Computed values

InCl2(H2O)-SbH2 cluster (model for InSb) at the second transition state of aqueous In-Sb bond cleavage by acid hydrolysis with H3O⁺, 3 further explicit waters, etchant at 1 mol/L, hydrolysis; at this point: In-Sb breaks; ωB97M-V/SMD//B3LYP-D4; In-Sb Wiberg bond order (bond to the leaving group): 0.14; intrinsic atomic orbital charge on the central In: 1.32 e; intrinsic atomic orbital charge on the leaving Sb: 0.38 e